crystal	symmetry	method	mean atomic volume [Å3/atom]
Pt2Cu5Ni	No. 139	BEEF-vdW	13.1